We ran HSE06 ΔSCF on r2SCAN+rVV10 geometries on a C atom (in C5H13O2Si; bonded to 2 H and 2 C) of the adsorbed product of the step O-H* + Si(nPr)(OMe)3 → O-Si(nPr)(OMe)2* + MeOH on α-cristobalite SiO₂(101) slab with single (Q3) silanols at a coverage of 4.9 nm⁻² (areal coverage of 0.61 per square nanometer) (remark: not checked against measurements; the product may have lower forms) and found that its core-level C 1s binding-energy shift (relative to C bonded to 2 H and 2 C in gaseous Si(nPr)(OMe)3) is -0.02 eV. We ran PBEsol ΔSCF on r2SCAN+rVV10 geometries on a C atom (in C2H5O; bonded to 2 H, O and C) of reacted SiMe3(OEt) (split into C3H9Si (on O) and C2H5O (on Mo)) on Mo(110)-(2×1) with 0.5 ML of O in threefold hollow sites (areal coverage of 0.89 per square nanometer) (remark: not checked against measurements; other products may be lower) and found that its core-level C 1s binding-energy shift (relative to C bonded to 2 H, O and C in gaseous SiMe3(OEt), after adding the adsorbate-free surface's work function) is -0.69 eV. When Cl randomly substituted for Ru in ruthenium aluminide (RuAl) [Pm3̄m, #221] (concentration 6% on the ruthenium sublattice, 2.8 per 100 sites overall, frozen ions, orientationally averaged) is calculated with LDA + Kubo-Greenwood on PBEsol geometries (remark: not checked against measurements), the ρ_res is 43.3 μΩ-cm and the residual resistivity per unit defect concentration is 15 μΩ cm per % of sites. When the gas-phase dissociation In(O)Me⁻ → InMe⁻ + O is calculated with ωB97M-V//ωB97X-D3(BJ) (remark: not checked against measurements), the E_diss at 0 K is 3.98 eV. We ran optB88-vdW//rev-vdW-DF2 on the N(CH₃)₃ adlayer on the Al-terminated Al₃Ti(110) surface (A = 1.4 nm²) (remark: not checked against measurements; at best metastable in rev-vdW-DF2) and found that its average adsorption energy per adsorbate at a coverage of 2.9 nm⁻² (negative if bound) is -0.86 eV. We ran scalar-relativistic CCSD(T) on an isolated system of one neutral vanadium atom and one neutral lanthanum atom (lowest state found, referenced to the free atoms) (remark: not checked against measurements) and found that its interaction energy at a separation of 0.4 Å is 3867.8 eV, its interaction energy at a separation of 0.45 Å is 2784.3 eV, its interaction energy at a separation of 0.5 Å is 2001.8 eV, its interaction energy at a separation of 0.6 Å is 1077.8 eV, its interaction energy at a separation of 0.7 Å is 630.2 eV and its interaction energy at a separation of 0.8 Å is 394.1 eV. When gaseous NbMe⁺ (cation of: methylniobium) is calculated with ωB97M-V//ωB97X-D3(BJ), the spin multiplicity of the ground state is 4. We ran PBEsol on a supported Zn_6 cluster on bare α-Al₂O₃(0001) (lowest-energy geometry found, no chemical reaction with the support) (remark: the same calculation in r2SCAN+rVV10 missed its lab check; the flat form isn't level) and found that its per-atom dissociation energy of the supported cluster into isolated adatoms is 0.71 eV, its energy to remove one atom from the cluster as an isolated adatom is 1.46 eV, its E_form per atom (vs. bulk metal) is 0.58 eV, its binding energy per atom relative to free atoms (positive = bound) is 1.00 eV, its splitting energy into 4-atom + 2-atom adsorbed clusters is 1.99 eV and its splitting energy into 3-atom + 3-atom adsorbed clusters is 2.31 eV. When Sb on Si's site in 3C-SiC [F-43m] (charge +1, no free-carrier scattering, 1e20 defects/cm³) is calculated with r2SCAN + T-matrix and Boltzmann transport (remark: this method missed its lab check on dopants that give free carriers; may not be converged in the phonon mesh), the lattice thermal conductivity at 300 K with defect scattering from the mass difference only is 208 W m-1 K-1. We ran r2SCAN on an O atom (bonded to 1 In and 3 Zn; 3.10 Å from the defect) at an O vacancy holding one H (charge -1; as H on metal; the missing O was bonded to 1 Ga and 2 Zn; nearest metals Zn at 1.6 Å, Ga at 1.7 Å, Zn at 2.1 Å, Zn at 2.8 Å and Zn at 3.7 Å) in InGaZnO₄ (amorphous, low density, 5.24 g/cm³) (remark: such values missed their lab check; a learned potential made the glass; it may ionize in a larger cell; metals trap two of the electrons, and in HSE06 such forms are almost never as stable as charge +1) and found that its C_Q (e²qQ/h) of ¹⁷O is 1.75 MHz and its EFG asymmetry parameter η is 0.49. We ran r2SCAN on a Zn atom (bonded to 4 O; 3.09 Å from the defect) at interstitial H (charge -1; as a hydroxyl; nearest metals In at 2.5 Å, Zn at 2.7 Å, In at 2.7 Å, In at 2.8 Å and Zn at 3.1 Å) in amorphous In-Ga-Zn-O (In:Ga:Zn = 3:1:1) (remark: such values missed their lab check; a learned potential made the glass; it may ionize in a larger cell; metals trap two of the electrons, and in HSE06 such forms are almost never as stable as charge +1) and found that its ⁶⁷Zn NMR quadrupolar coupling parameter C_Q is 23.6 MHz and its EFG asymmetry parameter η is 0.21. When H₂PO₄⁻ attack on a Si(OSiH₃)₂(OH)-OSiH₃ cluster representing SiO₂ with Si–O bond rupture in aqueous medium (3 additional explicit water molecules, 1 M etchant, associative mechanism) is calculated with ωB97M-V/SMD//B3LYP-D4 (remark: this method missed its lab check; the change with temperature is unreliable), the maximum Gibbs energy rise from the reactants or any minimum to a later transition state at 80 °C is 70.5 kJ mol⁻¹, the decadic logarithm of the Eyring–Polanyi rate per bond in s⁻¹ at 80 °C with etchant at 1 mol dm⁻³ is 2.4, the maximum Gibbs energy rise from the reactants or any minimum to a later transition state at 160 °C is 88.4 kJ mol⁻¹ and the decadic logarithm of the Eyring–Polanyi rate per bond in s⁻¹ at 160 °C with etchant at 1 mol dm⁻³ is 2.3. When a Zn atom (bonded to 4 O; 3.86 Å from the defect) at an O vacancy holding one H (charge +1; as H on metal; the missing O was bonded to 3 In and 1 Ga; nearest metals Ga at 1.8 Å, In at 2.4 Å, In at 2.5 Å, In at 2.5 Å and Ga at 3.6 Å) in amorphous In-Ga-Zn-O (In:Ga:Zn = 2:1:2) is calculated with LAK on r2SCAN geometries (remark: such values missed their lab check; a learned potential made the glass), the ⁶⁷Zn NMR quadrupolar coupling parameter C_Q is 18.8 MHz. We ran DD-r2SCAN on Se on O's site in bixbyite In2O3 [Ia-3] (in its lowest form at each charge) (remark: not checked against measurements) and found that its (2+/0) CTL above the VBM is 2.11 eV, its rate of change with pressure of ET − EV for the (+2/0) level is 0 meV/GPa and its shift per unit pressure of the (+2/0) trap depth measured from the conduction band edge, EC − ET is 36 meV/GPa. We ran PBEsol ΔSCF on r2SCAN+rVV10 geometries on an N atom (in C12H29N3Ta; bonded to C and Ta) of reacted Ta(NtBu)(NEt2)3 (split into C12H29N3Ta (on Si and Ti) and C4H10N (on Si and Ti)) on bare, unpassivated (001) surface of the C54 polymorph of TiSi₂ (areal coverage of 0.64 per square nanometer) (remark: its lab check passed, but had no case like this; the thin slab distorts; the surface is metastable, as it has a lower form; other products may be lower) and found that its N 1s binding energy (referenced to the Fermi level, calibrated to one measured line) is 396.83 eV. When an In atom (neighbours O at 2.06, 2.08, 2.08, 2.19 and 2.52 Å; nearest metal In at 3.01 Å; 2.3 Å from the defect) at an O vacancy (charge +2; the missing O was bonded to 1 In and 3 Zn; nearest metals Zn at 2.2 Å, In at 2.3 Å, Zn at 2.5 Å, Zn at 2.5 Å and Zn at 3.4 Å) in amorphous In-Ga-Zn-O (In:Ga:Zn = 3:1:2) is calculated with LAK ΔSCF on r2SCAN geometries (remark: not checked against measurements; a learned potential made the glass; without the cell's charged background, about 0.2 eV higher per unit of positive charge), the ΔBE(In 3d) relative to the In mean in the defect-free film is 0.75 eV.